We ran r²SCAN on titania(B) and found that its minimum atomic pair distance r$_{min}$ is 1.770 Å. When HfZrO4 (Pc) is calculated with PBEsol, the minimum atomic pair distance r$_{min}$ is 2.034 Å. We ran PBEsol on monoclinic AlAsInP (#9) and found that its minimum atomic pair distance r$_{min}$ is 2.373 Å. When monoclinic AgAl$_{3}$Cu$_{2}$O$_{6}$ (#12) is calculated with PBEsol, the minimum atomic pair distance r$_{min}$ is 1.863 Å. We ran PBE on a (100)-oriented surface of C16 Al$_{2}$Cu (12.2 Å thick layer) (remark: doubtful: the k-mesh, or the interpolation on it, may be too coarse) and found that its minimum atomic pair distance r$_{min}$ is 2.420 Å. When monoclinic Al$_{2}$GaN$_{4}$Sc (#8) is calculated with PBE, the minimum atomic pair distance r$_{min}$ is 1.889 Å. When monoclinic Al$_{3}$GaPSb$_{3}$ (#8) is calculated with PBEsol, the minimum atomic pair distance r$_{min}$ is 2.381 Å. When NbAs2 (C2/m) is calculated with LDA, the minimum atomic pair distance r$_{min}$ is 2.435 Å.